Calculated properties

Task: estimate the r2SCAN+rVV10 result for InP(110) covered by Ca4As2O(001).
Answer: work per unit area to separate the interface into two free surfaces 0.631 J/m2, minimum atom–atom distance between film and substrate 2.71 Å and interface dipole potential step ΔV -1.43 eV

Task: estimate the r2SCAN+rVV10 result for LuIr2(111) covered by Ti2AlN(0001).
Answer: work per unit area to separate the interface into two free surfaces 5.75 J/m2, minimum atom–atom distance between film and substrate 2.61 Å and contact potential V_c -0.599 eV

Q: What does r2SCAN+rVV10 give for Pm-3n V3Sb(111) on P63/mmc Ru(0001)?
A: The work per unit area to separate the interface into two free surfaces is 5.07 J/m2, the minimum atom–atom distance between film and substrate is 2.35 Å and the contact potential V_c is -1.26 eV.

Task: estimate the r2SCAN+rVV10 result for P63/mmc Hf2S(0001) on R-3m KHoS2(0001), fit 3 (remark: this method failed a lab check: work of separation).
Answer: work per unit area to separate the interface into two free surfaces 0.504 J/m2

Q: What does r2SCAN+rVV10 give for MgPd(110) covered by NbGa3(112)?
A: The work per unit area to separate the interface into two free surfaces is 2.55 J/m2, the minimum atom–atom distance between film and substrate is 2.56 Å and the contact potential V_c is 0.133 eV.

Q: What does r2SCAN+rVV10 give for hexagonal CdSe(10-10) covered by tetragonal GeO2(100)?
A: The work per unit area to separate the interface into two free surfaces is 0.325 J/m2, the minimum atom–atom distance between film and substrate is 3.04 Å and the interface dipole potential step ΔV is 0.500 eV.

Task: estimate the r2SCAN+rVV10 result for tetragonal GeO2(100) covered by Nb5B6(010) (remark: this method failed a lab check: work of separation).
Answer: work per unit area to separate the interface into two free surfaces 3.57 J/m2

Task: estimate the r2SCAN+rVV10 result for AgYTe2(001) covered by PdCu3(100) (remark: this method failed a lab check: work of separation).
Answer: work per unit area to separate the interface into two free surfaces 1.53 J/m2

Q: What does r2SCAN+rVV10 give for F-43m CdS(110) on R-3m Sr2NI(10-14)?
A: The work per unit area to separate the interface into two free surfaces is 0.691 J/m2, the minimum atom–atom distance between film and substrate is 2.29 Å and the interface dipole potential step ΔV is 1.42 eV.

Q: What does r2SCAN+rVV10 give for TmNiSb(100) covered by Mo2N(001), fit 3 (remark: this method failed a lab check: work of separation)?
A: The work per unit area to separate the interface into two free surfaces is 3.09 J/m2.

Task: estimate the r2SCAN+rVV10 result for InGaSb2(100) [zincblende (110)] covered by Na3OCl(110), fit 2.
Answer: work per unit area to separate the interface into two free surfaces 1.03 J/m2, minimum atom–atom distance between film and substrate 1.88 Å and interface dipole potential step ΔV -3.90 eV

Q: What does r2SCAN+rVV10 give for Im-3m W(110) on P63/mmc Hf(0001)?
A: The work per unit area to separate the interface into two free surfaces is 4.98 J/m2, the minimum atom–atom distance between film and substrate is 2.65 Å and the contact potential V_c is 0.249 eV.

Task: estimate the r2SCAN+rVV10 result for CuInSe2(101) covered by BaPdS2(110).
Answer: work per unit area to separate the interface into two free surfaces 0.627 J/m2, minimum atom–atom distance between film and substrate 2.21 Å and interface dipole potential step ΔV -1.50 eV

Task: estimate the r2SCAN+rVV10 result for Fm-3m SrCl2(111) on Fm-3m SrF2(111).
Answer: work per unit area to separate the interface into two free surfaces 0.264 J/m2, minimum atom–atom distance between film and substrate 2.32 Å and interface dipole potential step ΔV 0.527 eV

Task: estimate the r2SCAN+rVV10 result for ZnO(10-10) covered by RbTbSe2(10-11).
Answer: work per unit area to separate the interface into two free surfaces 0.626 J/m2, minimum atom–atom distance between film and substrate 2.35 Å and interface dipole potential step ΔV -1.60 eV

Task: estimate the r2SCAN+rVV10 result for F-43m BeSe(110) on Pna21 CdP2(100).
Answer: work per unit area to separate the interface into two free surfaces 0.763 J/m2, minimum atom–atom distance between film and substrate 2.26 Å and interface dipole potential step ΔV 0.759 eV

Q: What does r2SCAN+rVV10 give for P-3m1 La2O3(01-11) on Fddd Sc2S3(001)?
A: The work per unit area to separate the interface into two free surfaces is 1.14 J/m2, the minimum atom–atom distance between film and substrate is 1.90 Å and the interface dipole potential step ΔV is -1.29 eV.

Q: What does r2SCAN+rVV10 give for CuGaTe2(110) covered by PbS(110)?
A: The work per unit area to separate the interface into two free surfaces is 0.857 J/m2, the minimum atom–atom distance between film and substrate is 2.28 Å and the interface dipole potential step ΔV is -0.710 eV.

Task: estimate the r2SCAN+rVV10 result for SrMg2Bi2(0001) covered by CaO(100).
Answer: work per unit area to separate the interface into two free surfaces 0.803 J/m2, minimum atom–atom distance between film and substrate 2.01 Å and interface dipole potential step ΔV -1.55 eV

Q: What does r2SCAN+rVV10 give for Pbca ZnAs(100) on C2/c YNbO4(010)?
A: The work per unit area to separate the interface into two free surfaces is 0.554 J/m2, the minimum atom–atom distance between film and substrate is 2.15 Å and the interface dipole potential step ΔV is 0.577 eV.

Q: What does r2SCAN+rVV10 give for TlCl(100) covered by Bi2GeO5(100)?
A: The work per unit area to separate the interface into two free surfaces is 0.300 J/m2, the minimum atom–atom distance between film and substrate is 2.74 Å and the interface dipole potential step ΔV is 0.514 eV.

Task: estimate the r2SCAN+rVV10 result for BiOCl(001) covered by CdTe(110).
Answer: work per unit area to separate the interface into two free surfaces 0.192 J/m2, minimum atom–atom distance between film and substrate 3.60 Å and interface dipole potential step ΔV -0.0431 eV

Task: estimate the r2SCAN+rVV10 result for Pmn21 Cu2MgSiS4(010) on I4/mmm Bi2O2Se(101).
Answer: work per unit area to separate the interface into two free surfaces 0.412 J/m2, minimum atom–atom distance between film and substrate 2.10 Å and interface dipole potential step ΔV 0.673 eV

Task: estimate the r2SCAN+rVV10 result for CsS(011) covered by CaGa2As2(11-20), fit 2.
Answer: work per unit area to separate the interface into two free surfaces 0.488 J/m2, minimum atom–atom distance between film and substrate 2.40 Å and interface dipole potential step ΔV 2.36 eV

Q: What does r2SCAN+rVV10 give for PbSe(111) covered by SrV2O6(100)?
A: The work per unit area to separate the interface into two free surfaces is 0.248 J/m2, the minimum atom–atom distance between film and substrate is 2.69 Å and the interface dipole potential step ΔV is 2.17 eV.

Task: estimate the r2SCAN+rVV10 result for BaSe(100) covered by Zr3GeO8(101).
Answer: work per unit area to separate the interface into two free surfaces 1.41 J/m2, minimum atom–atom distance between film and substrate 2.49 Å and interface dipole potential step ΔV 0.379 eV

Task: estimate the r2SCAN+rVV10 result for MnF2(100) covered by Sr2Ta2O7(010).
Answer: work per unit area to separate the interface into two free surfaces 0.641 J/m2, minimum atom–atom distance between film and substrate 2.19 Å and interface dipole potential step ΔV -1.80 eV

Task: estimate the r2SCAN+rVV10 result for Fd-3m PrPt2(111) on P63/mmc Nd(0001).
Answer: work per unit area to separate the interface into two free surfaces 2.71 J/m2, minimum atom–atom distance between film and substrate 2.74 Å and contact potential V_c 0.383 eV

Task: estimate the r2SCAN+rVV10 result for Au(111) covered by Cu3Al(001), fit 2.
Answer: work per unit area to separate the interface into two free surfaces 2.81 J/m2, minimum atom–atom distance between film and substrate 2.54 Å and contact potential V_c -0.638 eV

Q: What does r2SCAN+rVV10 give for Fm-3m ZrN(100) on P63/mmc CuS(0001)?
A: The work per unit area to separate the interface into two free surfaces is 2.32 J/m2, the minimum atom–atom distance between film and substrate is 2.14 Å and the contact potential V_c is -3.48 eV.

Task: estimate the r2SCAN+rVV10 result for Im-3m Li(110) on P-3m1 ZrTe2(0001), fit 2.
Answer: work per unit area to separate the interface into two free surfaces 1.27 J/m2, minimum atom–atom distance between film and substrate 2.66 Å and contact potential V_c -1.74 eV

Q: What does r2SCAN+rVV10 give for ZnO(11-20) covered by BaCu2O2(100)?
A: The work per unit area to separate the interface into two free surfaces is 1.56 J/m2, the minimum atom–atom distance between film and substrate is 1.86 Å and the interface dipole potential step ΔV is -1.84 eV.